Simulation summary

Calculations on LiRhSSe (R3m) with HSE06 yield a computed VBM–CBM gap of 1.77 eV. Calculations on tetragonal DyP$_2$Ru$_2$ (I4/mmm) with HSE06 yield a computed VBM–CBM gap of 0.00 eV. With HSEsol, we obtain for tetragonal Ca$_3$GaN$_3$ (P4/mmm) a computed VBM–CBM gap of 0.00 eV. With HSE06, we obtain for trigonal Cd$_4$S$_3$Se (P3m1) a computed VBM–CBM gap of 1.73 eV. With HSE06, we obtain for BeCuAgSiS4 (I-4) a computed VBM–CBM gap of 2.78 eV. With r2SCAN, we obtain for orthorhombic Cu$_2$S$_3$ (Fdd2) (in the unit cell of Ag$_2$S$_3$) a computed VBM–CBM gap of 1.14 eV. Calculations on tetragonal CPb$_2$ (I$\bar{4}$m2) with HISS yield a computed VBM–CBM gap of 0.00 eV. With HSE06, we obtain for rhombohedral S$_2$SeTe$_2$Zn$_5$ (R3m) (+1% strain applied along the [1$\bar{1}$00] axis) a computed VBM–CBM gap of 1.26 eV. With HSE06, we obtain for tetragonal AlCuMg$_2$Se$_4$ (I$\bar{4}$2m) a computed VBM–CBM gap of 2.72 eV. Calculations on Mg5SeTe4 (I-4m2) (-2% biaxial strain in the (001) plane) with HSEsol yield a computed VBM–CBM gap of 2.91 eV. Calculations on orthorhombic In$_2$S (Cmcm) with HSE12s yield a computed VBM–CBM gap of 0.00 eV. With r²SCAN+SOC, we obtain for Na2CaSnBr6 (R3) a computed VBM–CBM gap of 3.60 eV. Calculations on tetragonal Rh$_3$Ru (P4/mmm) with PBEsol yield a computed VBM–CBM gap of 0.00 eV. With HISS, we obtain for tetragonal Ga$_3$Mg$_2$SiY$_6$ (I4mm) (biaxially strained by -1.6% in the (001) plane) a computed VBM–CBM gap of 0.00 eV. With r2SCAN, we obtain for monoclinic Li$_2$MgSe$_3$SnTe (Cm) a computed VBM–CBM gap of 1.59 eV. With HISS+SOC, we obtain for orthorhombic Mo$_2$Nb (Cmcm) (external pressure of 4 GPa) a computed VBM–CBM gap of 0.00 eV. Calculations on cubic AlPtTa (F$\bar{4}$3m) (in the unit cell of TaPtGa) with DD-r²SCANH yield a computed VBM–CBM gap of 1.01 eV. Calculations on trigonal CaInLaZn$_3$ (P3m1) with HSE06 yield a computed VBM–CBM gap of 0.00 eV. With r²SCANh+SOC, we obtain for orthorhombic Ag$_3$AsS$_4$ (Pmn2$_1$) a computed VBM–CBM gap of 1.55 eV. With HSE06, we obtain for tetragonal AuIn$_5$La (P4/mmm) a computed VBM–CBM gap of 0.00 eV. Calculations on monoclinic Br$_2$CdH$_4$O$_2$ (C2/m) (in the unit cell of MgH$_4$O$_2$Br$_2$) with GW (G₀W₀@r²SCAN) yield a computed VBM–CBM gap of 5.94 eV. With PBEsol+SOC, we obtain for tetragonal BeLi$_2$Se$_4$Sn (I$\bar{4}$) a computed VBM–CBM gap of 1.72 eV. With HSE06@PBE, we obtain for orthorhombic BaLi$_2$P$_2$Sr (Imm2) a computed VBM–CBM gap of 1.84 eV. Calculations on tetragonal GeHf$_4$S$_4$Si$_3$ (I$\bar{4}$2m) (in the unit cell of Nb$_4$Si$_3$GeS$_4$) with r²SCAN+rVV10 yield a computed VBM–CBM gap of 0.00 eV.